Calculated properties

β-Si3N4 [P63/m], Mg on Si's site next to interstitial H, net spin 1 μB at charge -2 and 0 μB at charge -3
functional: HISS
remark: one charge is never the lowest (negative U); it has rearranged away from the named sites; the pair isn't bound at some charges; one vibration describes it poorly; such barriers missed their lab check, and real ones can be far lower
classical electron capture barrier at charge -2 from the configuration coordinate diagram: 0.19 eV
Marcus-theory energy barrier to electron capture, initial charge -2: 0.01 eV
non-radiative hole-capture barrier by Marcus theory, starting from charge state -3: 0.51 eV

gas-phase ligand transfer Mo(allyl)Cp(CO)2 + Al(CH3)2Cl → MoCpCl(CO)2 + Al(CH2CHCH2)(CH3)2
functional: r2SCAN-D4//ωB97X-D3(BJ)
remark: not checked against measurements
ΔH_rxn at 298 K: 171.3 kJ mol⁻¹

KNbO3(001) thin-film capacitor (polar tetragonal P4mm phase) with VN(001) electrodes at zero bias (short circuit), 16 cation planes thick, ending in NbO2 below and KO above, rock-salt VN strained to fit the film, started as one domain, polarized toward the top interface, polarity named as it started
functional: PBEsol on r2SCAN+rVV10 geometries
remark: the same calculation in HSE06 missed its lab check; the film split into two opposed domains, so its polarization and field are only means; carriers spilled into the film in r2SCAN+rVV10, so barriers and fields reflect a pinned band edge, not the interface; rough, as the potential in the film isn't linear
E_C − E_F at the interface that the polarisation points away from: -0.37 eV
electron Schottky barrier height with polarization pointing toward the interface: -0.72 eV
E_F − E_V at the interface that the polarisation points away from: 1.86 eV
hole injection barrier at the electrode to which the polarization points: 2.20 eV

hydroxylated α-Al2O3(1-102), with 4.1 terminal OH and 4.1 bridging OH per nm², ordered monolayer of the silanetriol C12H28O3Si (O-H* + R-Si(OH)3 → O-Si(OH)2R* + H2O, R = dodecyl), 4.11 molecules per nm², 1 per cell
functional: rev-vdW-DF2
remark: this kind of calculation missed its lab check; the silanes aren't cross-linked; protons moved, so the layer isn't quite the equation's product
film thickness from the topmost atom of the uncoated substrate to the topmost atom of the monolayer, ignoring hydrogen: 13.0 Å

amorphous In-Zn-O with In:Zn = 1:2, O atom (bonded to 1 In and 3 Zn; 3.34 Å from the defect) at an O vacancy (charge 0; the missing O was bonded to 1 In and 3 Zn; nearest metals Zn at 1.5 Å, Zn at 1.7 Å, Zn at 1.8 Å, In at 2.8 Å and In at 2.9 Å)
functional: r²SCAN
remark: not checked against measurements; a learned potential made the glass; with the core hole its sign may differ
O 1s binding energy shift without final-state effects, relative to the O average in the defect-free film: 0.26 eV
initial-state O 1s core-level shift (CLS) from the same atom's binding energy in the pristine structure: -0.17 eV

Ru(CO)5* → Ru(CO)4* + CO* on Al-terminated RuAl(100) with 5.0 C2H5 nm⁻² preadsorbed, A = 1.61 nm²
functional: rev-vdW-DF2
Ru-C bond length in the transition state (breaking bond): 2.68 Å
abs(ν_imag) at the TS, rigid slab: 51 cm-1
net charge on the adsorbate at the saddle point (Bader partitioning): -3.75 e
ZPVE correction to the forward barrier height: -0.03 eV

tetragonal P42/nmc Hf0.5Zr0.5O2 with Sr and Ta substituting 3.12% and 6.25% of the cations, respectively, zero pressure, one Zr15Hf14Ta2SrO64 SQS
functional: r2SCAN+rVV10
remark: not checked against measurements; the tetragonal cell is distorted, and is tetragonal only on average
bulk modulus (Voigt–Reuss–Hill average): 225 GPa
shear modulus G (VRH): 74 GPa

hydrogen-terminated germanium (111) with one Ge-H bond per top-layer atom, etch step (*Ge)SiBr3 + H2O(g) → *GeH + SiBr3(OH)(g) (H2O breaking the last Si-Ge back bond), in-plane cell area of 1.25 nm²
functional: r2SCAN+rVV10
change in outward dipole moment per cell from the initial surface to the transition state: 0.39 e Å
Hirshfeld charge on the reacting Ge atom at the transition state: -0.08 e
Hirshfeld charge on the reacting Si atom at the transition state: 0.33 e
Hirshfeld charge on the reacting O atom at the transition state: -0.13 e
Hirshfeld charge on the reacting H atom at the transition state: 0.09 e
outward dipole difference per cell, μ_final − μ_initial, between the surfaces after and before the step, with any gaseous product desorbed: 0.18 e Å

first transition state in the aqueous cleavage of the Si-O bond of SiF3-OZr(OH)3 (a cluster model of a silicate of Zr) by acid hydrolysis with H3O⁺, 3 further explicit waters, etchant at 1 mol/L, associative path; at this point: Si-O forms and H transfer
functional: ωB97M-V/SMD//B3LYP-D4
Wiberg index of the scissile Si–O bond to the leaving group: 0.77
IAO charge on the central Si atom: 2.01 e
charge of the departing O atom in the intrinsic atomic orbital basis: -0.96 e
Wiberg bond order of the Si–O bond being formed: 0.43

O vacancy near the interface between amorphous HfO2 and monolayer WSe2, HfO2 on top, d = 3.2 Å from interface 1 into a-HfO2, local coordination 3 × Hf
functional: HSE06+D3(BJ)
remark: one site in one model; a nearby site is lower; a lower state of another sort isn't counted; the defect moves or rebonds away from this site; a lower structure may be missing; this method missed its lab check
disproportionation energy U_eff for 2 D^q → D^(q+1) + D^(q−1), q = +1: 0.31 eV

CHF3/InP(110) adsorption system with a bare substrate, intact molecule, surface coverage 0.68 nm^-2
functional: r2SCAN+rVV10
remark: this method missed its lab check
adsorption energy, negative when adsorption is favourable: -0.36 eV

amorphous mixed oxide of indium, gallium and zinc in the atomic proportions 5:1:6, O atom (neighbours Ga at 1.84 Å (which has 4 O), Zn at 2.01 Å (4 O), In at 2.11 Å (5 O); 3.6 Å from the defect) at an O vacancy holding one H (charge -1; as H on metal; the missing O was bonded to 4 Zn; nearest metals Zn at 1.8 Å, Zn at 1.9 Å, Zn at 2.1 Å, Zn at 2.1 Å and Ga at 3.5 Å)
functional: LAK ΔSCF on r2SCAN geometries
remark: not checked against measurements; a learned potential made the glass; it may ionize in a larger cell; metals trap two of the electrons, and in HSE06 such forms are almost never as stable as charge +1; without the cell's charged background, about 0.2 eV higher per unit of positive charge
O 1s core-level binding energy shift relative to the O average in the defect-free film: 0.25 eV